DFT results

| crystal | case | functional | remark | result |
|---|---|---|---|---|
| ZrO$_2$ in the monoclinic P21/c structure, Ca content 3.12% of cation sites, oxygen-vacancy content 1.56% compensating and 1.56% uncompensated, per oxygen site | cell and ions relaxed to zero stress, single Zr$_{31}$CaO$_{62}$ SQS cell | DFT (PBEsol) | not checked against measurements | direction-averaged clamped-strain static permittivity 20.6; ε$_∞$ (mean) 5.46; minimum principal value of the static relative permittivity tensor at fixed strain 17.1; intermediate principal static dielectric constant (strain-clamped) 21.5; maximum principal value of the clamped static dielectric tensor (constant strain) 23.2 |
| rutile TiO2 with 1 Sc for Ti and 1 interstitial Li in 8 formula units | lowest arrangement found, stress-free, space group P-1, the ideal rutile cell's axes a ≤ b, single domain at 0 K and fixed strain | DFT-LDA | the same calculation in r2SCAN+rVV10 missed its lab check; functionals disagree on whether it's polar; undoped rutile TiO2 comes out much too soft | isotropic average of the static dielectric tensor 176; static dielectric tensor component ε$_{aa}$ 117; b-axis static k value 260; c-axis static κ 151 |
| t-ZrO$_2$:Gd (P42/nmc) with 6.25% Gd on the cation sublattice and 1.56% charge-compensating V_O on the O sublattice | Zr$_{30}$Gd$_2$O$_{63}$ SQS supercell, one configuration, matched to the polar phase's (001) plane at -1% biaxial strain, own lowest-energy orientation | r2SCAN+rVV10 | this method missed its lab check | direction-averaged clamped-strain static permittivity 39.7; out-of-plane static dielectric constant (constant strain, c axis in plane) 50.9; minimum principal value of the static relative permittivity tensor at fixed strain 20.7; intermediate principal static dielectric constant (strain-clamped) 45.3; maximum principal value of the clamped static dielectric tensor (constant strain) 53.1 |
| t-HfO$_2$:Sc (P42/nmc) with 6.25% Sc on the cation sublattice and 1.56% charge-compensating V_O on the O sublattice | cell and ions relaxed to zero stress, single Hf$_{30}$Sc$_2$O$_{63}$ SQS cell | DFT-LDA | the same calculation in r2SCAN+rVV10 missed its lab check; functionals disagree widely | direction-averaged clamped-strain static permittivity 48.2; minimum principal value of the static relative permittivity tensor at fixed strain 19.5; intermediate principal static dielectric constant (strain-clamped) 60.5; maximum principal value of the clamped static dielectric tensor (constant strain) 64.5 |
| t-phase ZrO$_2$ (space group P42/nmc) with 3.12 cation% Ca and 6.25 cation% Nb | cell and ions relaxed to zero stress, single Zr$_{29}$Nb$_2$CaO$_{64}$ SQS cell | HSE06 hybrid DFT | the same calculation in r2SCAN+rVV10 missed its lab check | direction-averaged clamped-strain static permittivity 48.9; minimum principal value of the static relative permittivity tensor at fixed strain 20.1; intermediate principal static dielectric constant (strain-clamped) 59.0; maximum principal value of the clamped static dielectric tensor (constant strain) 67.6 |
| monoclinic (P21/c) ZrO2 with uncompensated vacancies on 1.56% of the O sites | clamped to the polar phase's (001) plane at -2% biaxial strain, in its own lowest orientation, Zr32O63 cell | r2SCAN meta-GGA | not checked against measurements | direction-averaged clamped-strain static permittivity 19.2; static ε$_{zz}$ at fixed strain, z along the film normal, the long axis along z and the twofold axis normal to z 16.1; ε$_∞$ (mean) 5.07; minimum principal value of the static relative permittivity tensor at fixed strain 15.9; intermediate principal static dielectric constant (strain-clamped) 20.3; maximum principal value of the clamped static dielectric tensor (constant strain) 21.3 |
| polar orthorhombic HfO$_2$ with Ce substituting for 6.25% of the cations | (111) film, ε$_{xx}$ = ε$_{yy}$ = +3%, single SQS cell (Hf$_{30}$Ce$_2$O$_{64}$) | r2SCAN meta-GGA | not checked against measurements | direction-averaged clamped-strain static permittivity 29.2; out-of-plane static relative permittivity of the film, strain-clamped 26.3; ε$_∞$ (mean) 4.82; low-frequency dielectric constant along [100], the long axis, at constant strain 21.7; static dielectric tensor component ε$_{22}$ at constant strain 31.6; κ along the polar axis c (static, fixed strain) 34.5 |
| (110)-oriented TiO$_2$/SnO$_2$ superlattice in the rutile structure | period of 2 + 1 cation planes, zero-stress cell, P2/m symmetry, axes of the ideal rutile cell with a ≤ b, single domain, constant strain, T = 0 K | r2SCAN+rVV10 with PBEsol's Born charges and ε∞ | this method missed its lab check; the rutile cell can't hold a distortion that may lower it; undoped rutile TiO2 comes out much too soft | isotropic average of the static dielectric tensor 145; static dielectric constant perpendicular to the layers 32.9; static dielectric tensor component ε$_{aa}$ 30.0; b-axis static k value 27.8; c-axis static κ 376 |
| rutile cell of 16 TiO$_2$ formula units with 1 Ti replaced with Ca and 1 O atom removed | lowest arrangement found, stress-free, space group Fmm2, the ideal rutile cell's axes a ≤ b, single domain at 0 K and fixed strain | DFT-LDA | the same calculation in r2SCAN+rVV10 missed its lab check; the rutile cell can't hold a distortion that may lower it; the cell is polar, so this may be a frozen ferroelectric's response; undoped rutile TiO2 comes out much too soft | isotropic average of the static dielectric tensor 139; static dielectric tensor component ε$_{aa}$ 87.4; b-axis static k value 87.4; c-axis static κ 242 |
| polar orthorhombic (space group No. 29) Hf$_{0.5}$Zr$_{0.5}$O$_2$ co-substituted with Al (12.5% of cation sites) and Si (6.25% of cation sites) plus compensating O-site vacancies (3.12% of O sites) | cell and ions relaxed to zero stress, single Hf$_{13}$Zr$_{13}$Al$_4$Si$_2$O$_{62}$ SQS cell | r2SCAN+rVV10 | the polar phase is strongly distorted | direction-averaged clamped-strain static permittivity 24.5; low-frequency dielectric constant along [100], the long axis, at constant strain 20.0; static dielectric tensor component ε$_{22}$ at constant strain 25.7; κ along the polar axis c (static, fixed strain) 27.8 |
| t-phase ZrO$_2$ (space group P42/nmc) with 3.12 cation% Sr and 6.25 cation% Ta | cell and ions relaxed to zero stress, single Zr$_{29}$Ta$_2$SrO$_{64}$ SQS cell | r2SCAN+rVV10 | this method missed its lab check | direction-averaged clamped-strain static permittivity 48.4; minimum principal value of the static relative permittivity tensor at fixed strain 20.7; intermediate principal static dielectric constant (strain-clamped) 55.1; maximum principal value of the clamped static dielectric tensor (constant strain) 69.5 |
| tetragonal polymorph of HfO$_2$ (P42/nmc) with titanium replacing 6.25% of the host cations | Hf$_{30}$Ti$_2$O$_{64}$ SQS supercell, one configuration, matched to the polar phase's (111) plane at -2% biaxial strain, own lowest-energy orientation | DFT (PBEsol) | the same calculation in r2SCAN+rVV10 missed its lab check; the tetragonal cell is distorted, and is tetragonal only on average | direction-averaged clamped-strain static permittivity 24.4; static relative permittivity perpendicular to the film plane, strain held fixed, 4-fold axis inclined about 55° to the normal 18.2; minimum principal value of the static relative permittivity tensor at fixed strain 16.7; intermediate principal static dielectric constant (strain-clamped) 21.2; maximum principal value of the clamped static dielectric tensor (constant strain) 35.5 |